Simulation summary

With r2SCAN, we obtain for NbMnRuZn (F-43m) a total magnetic moment per atom of 0.00 μB per atom.
Calculations on CoSn2 (No. 12) with r2SCAN yield a compression modulus of 60 GPa.
Calculations on Fr2KInF6 (Fm-3m) with r2SCAN yield an average electron effective mass of 0.47 m_e.
Calculations on Ga2CrTe4 (P-3m1) with r²SCAN+rVV10 yield a 400–700 nm absorption cross section per volume of a sphere in water in the small-particle limit of 7.0 μm²/μm³ and a 700–1350 nm absorption cross section per volume of a sphere in water in the small-particle limit of 4.0 μm²/μm³.
With r²SCAN+U, we obtain for PbCuPdF6 (C2) a NN Cu–F separation of 1.88 Å, a NN Pd–F separation of 1.97 Å and a NN Pb–F separation of 2.34 Å.
Calculations on CuNi2Ta (No. 139) with r2SCAN yield a Drude plasma frequency of 2.59 eV, a √⟨v_F²⟩ of 2.31 ×10⁵ m/s, a ρ·λ of 23.6 ×10⁻¹⁶ Ω m², a lowest Drude plasma frequency of 2.16 eV, a highest plasma frequency ω_p in any direction of 2.78 eV and a resistivity–mean free path product along the best axis of 21.5 ×10⁻¹⁶ Ω m².
With r2SCAN, we obtain for F10Pb4Sn (No. 166) a density-of-states mass of conduction electrons of 2.3 m_e, an effective density of states for electrons at T = 300 K of 8.7e+19 per cm³, an energy separation to the next conduction band of 0.16 eV, an effective mass of holes of 3.6 m_e, a density-of-states mass m_d* for holes of 5.4 m_e and an effective valence band density of states (300 K) of 3.1e+20 per cm³.
With r2SCAN, we obtain for Co4Ga11Zn (No. 10) a g(E_F) of 0.35 per eV per atom.
Calculations on MnPd14V (No. 123) with r2SCAN yield a V 3d PDOS at E_F (states/eV/V atom) of 1.82, a Mn 3d PDOS at E_F (states/eV/Mn atom) of 0.12 and a Pd 4d PDOS at E_F (states/eV/Pd atom) of 0.92.
Calculations on Ga9LaRh2 (No. 191) with r2SCAN yield a Drude plasma frequency of 2.59 eV, a √⟨v_F²⟩ of 3.19 ×10⁵ m/s, a ρ·λ of 28.2 ×10⁻¹⁶ Ω m², a lowest Drude plasma frequency of 2.50 eV, a highest plasma frequency ω_p in any direction of 2.76 eV and a resistivity–mean free path product along the best axis of 27.3 ×10⁻¹⁶ Ω m².
Calculations on InLi4O8Rh3 (No. 166) with r2SCAN yield an energy separation between the two highest valence bands of 0.17 eV.
With r²SCAN+rVV10, we obtain for HI11Nb6 (No. 56) a number of 4d electrons per niobium atom in filled states of 4.3, a normalized first moment of the occupied Nb 4d projected density of states about the VBM of -1.88 eV, a number of 1s electrons per hydrogen atom in filled states of 1.0, a normalized first moment of the occupied H 1s projected density of states about the VBM of -7.18 eV, a number of 5p electrons per iodine atom in filled states of 5.2 and a normalized first moment of the occupied I 5p projected density of states about the VBM of -3.12 eV.